Simulation summary

Within r2SCAN, Pd2RhCa5 (space group Pbam, no. 55) is found to have an average Bader charge of Ca of 1.26 e, an average Bader charge of Rh of -2.46 e and an average Bader charge of Pd of -1.91 e. Within r2SCAN, Ag5Se (space group Cmmm, no. 65) (remark: metallic, and in good metals electrons carry most of the heat) is found to have a K/μ of 4.29, a P-wave velocity VP of 3.51 km/s, a S-wave velocity VS of 1.48 km/s, an average acoustic velocity of 1.68 km/s, a Debye temperature TD of 190 K and a κL,min of 0.52 W m-1 K-1. Al2Pd3Ti (space group P4/mmm, no. 123) was studied in r2SCAN, where its fractional change in magnetic moment per fractional change in volume equals 1.33 and its bulk modulus (K) equals 165 GPa. Y4SbAsS2 (space group P2/m, no. 10) was studied in r2SCAN, where its bare plasma frequency ωpl equals 3.92 eV, its root-mean-square Fermi velocity equals 6.50 ×10⁵ m/s, its ρ0λ product equals 21.8 ×10⁻¹⁶ Ω m², its lowest plasma frequency ωp equals 3.78 eV, its maximum Drude plasma frequency equals 4.18 eV and its ρ × λ (best axis) equals 19.6 ×10⁻¹⁶ Ω m². Au3Ba6P (space group P21/c, no. 14) was studied in r2SCAN, where its formation enthalpy equals -0.74 eV per atom. Within r2SCAN, InPd2Mg2 (space group Fdd2, no. 43) is found to have an ε′(633 nm) of -15 and an imaginary part of the relative permittivity at 633 nm of 21. Within r²SCAN+U, Mn6O11F (space group C2, no. 5) is found to have a principal EFG component Vzz at the F site of -11.4 ×10²¹ V/m² and an EFG asymmetry parameter η at the F site of 0.41. Within r2SCAN, Al2Co9V (space group P4/mmm, no. 123) is found to have an unscreened free-electron (Drude) plasma energy of 3.44 eV, a minimum principal-axis bare plasma energy ħω_p,min of 2.41 eV, a lowest bulk plasmon energy of 17.45 eV, a −Re(ε)/Im(ε) at a wavelength of 633 nm of 0.35, a solar absorptance of an opaque sample of 36 % and a luminous transmittance T_lum for a 10 nm thin film of 20 %. Ni6GaAl5 (space group Cmmm) was studied in r2SCAN, where its occupation n_3d per Ni atom equals 9.0, its occupied Ni 3d band center relative to the Fermi level equals -2.37 eV, its occupation n_4s per Ga atom equals 1.1, its occupied Ga 4s band center relative to the Fermi level equals -8.01 eV, its occupation n_4p per Ga atom equals 2.5 and its occupied Ga 4p band center relative to the Fermi level equals -4.65 eV. Zn6Cu5Ni (space group Immm, no. 71) was studied in r2SCAN, where its mean Bader atomic volume of nickel equals 12.6 Å^3, its mean Bader atomic volume of copper equals 12.5 Å^3 and its mean Bader atomic volume of zinc equals 12.0 Å^3. Within r2SCAN, Al2Pd3Mg (space group P4/mmm, no. 123) is found to have a product of resistivity and electron mean free path along the least favourable axis of 13.6 ×10⁻¹⁶ Ω m². SnAl5Ca5 (space group P-6m2, no. 187) was studied in r2SCAN, where its C_abs/V of a small sphere in water (400–700 nm) equals 16 μm²/μm³ and its C_abs/V of a small sphere in water (700–1350 nm) equals 4.8 μm²/μm³. α-ZnCl2 was studied in HSE06, where its theoretical minimum direct band gap equals 5.59 eV and its theoretical band gap with SOC equals 5.57 eV. Within r2SCAN, AcInP2O8 (space group P-3, no. 147) is found to have an average Bader charge of In of 2.14 e, an average Bader charge of Ac of 2.43 e, an average Bader charge of P of 3.88 e and an average Bader charge of O of -1.54 e. Within r2SCAN, Fe3ZrHf2 (space group P4/mmm, no. 123) is found to have a net magnetic moment μ of 0.00 Bohr magnetons per atom. CoP3O9 (space group P-1, no. 2) was studied in r²SCAN+U, where its spacing between the uppermost valence band and the next one of like spin equals 0.00 eV. Within r2SCAN, CaRa2PoO6 (space group Fm-3m, no. 225) is found to have a formation enthalpy of -2.33 eV per atom. BiIrCa4 (space group C2/c, no. 15) was studied in r2SCAN, where its net magnetic moment μ equals 0.03 Bohr magnetons per atom. Pb2TlCsCl6 (space group Amm2, no. 38) was studied in r²SCAN+rVV10, where its formation enthalpy equals -1.56 eV per atom. TiCo10B3 (space group Fm-3m) was studied in r2SCAN, where its formation enthalpy equals -0.19 eV per atom. Within r2SCAN, Pb3Zr5Se (space group P63/mcm, no. 193) is found to have a CIELAB lightness L* of 73, an a* of 3, a CIELAB b* of -1 and a C* (CIELAB color) of 3. Cu2RuTi3 (space group P4/mmm, no. 123) was studied in r2SCAN, where its bare plasma frequency ωpl equals 3.65 eV, its root-mean-square Fermi velocity equals 3.52 ×10⁵ m/s, its ρ0λ product equals 13.7 ×10⁻¹⁶ Ω m², its lowest plasma frequency ωp equals 2.49 eV, its maximum Drude plasma frequency equals 4.11 eV and its ρ × λ (best axis) equals 10.7 ×10⁻¹⁶ Ω m². Ni5As4 (space group C2/m, no. 12) was studied in r2SCAN, where its nickel 3d density of states at the Fermi energy per eV per nickel atom equals 0.62, its arsenic 4s density of states at the Fermi energy per eV per arsenic atom equals 0.048 and its arsenic 4p density of states at the Fermi energy per eV per arsenic atom equals 0.40. Within r2SCAN, InCdAuCa (space group Cmc21, no. 36) is found to have an electronic density of states at the Fermi level N(EF) of 0.39 per eV per atom. Within r²SCAN+rVV10 shifted to the HSE06 gap, WF6 (space group Pnma, no. 62) is found to have a refractive index n along [100] at λ = 589 nm of 1.66, a refractive index nb at 589 nm of 1.65 and a n (E ∥ c, λ = 589 nm) of 1.65. FeWV2 (space group Pmma, no. 51) was studied in r2SCAN, where its average Bader charge of V equals 0.77 e, its average Bader charge of W equals -0.82 e and its average Bader charge of Fe equals -0.71 e. Within r²SCAN+rVV10, YLaSe2 (space group R-3m, no. 166) is found to have a CIELAB lightness L* of 69, an a* of 0.00, a CIELAB b* of 32 and a C* (CIELAB color) of 32. LiTlMnCl6 (space group P312) was studied in r²SCAN+U+rVV10, where its net magnetic moment μ equals 0.00 Bohr magnetons per atom. Within r²SCAN+U, OsFeTlO6 (space group P312, no. 149) is found to have an average interband contribution to Im(ε) in the 800–2500 nm range of 7.0. Within HSE06, GdCeS3 (space group Pnma, no. 62) is found to have a theoretical band gap of 1.55 eV. Zn3Rh4Ni (space group Pmmm, no. 47) was studied in r2SCAN, where its nearest-neighbour Ni–Rh distance equals 2.54 Å and its nearest-neighbour Rh–Zn distance equals 2.57 Å. Cu2Sr2O5 (space group Ima2, no. 46) was studied in r2SCAN, where its average Bader charge of Sr equals 1.61 e, its average Bader charge of Cu equals 1.27 e and its average Bader charge of O equals -1.15 e.